We ran TASK on an O vacancy near the interface of SiO2 on the polar faces of 4H-SiC (0.9 Å into the amorphous SiO2 from interface 1, the Si face, (0001), of 4H-SiC against SiO2) (remark: one site in one model; one charge is only metastable; the same calculation in HSE06 missed its lab check) and found that its thermodynamic charge-state transition energy (+2/0) measured from the valence band top of 4H-SiC is -0.18 eV and its thermodynamic charge-state transition energy (+1/0) measured from the valence band top of 4H-SiC is -0.55 eV.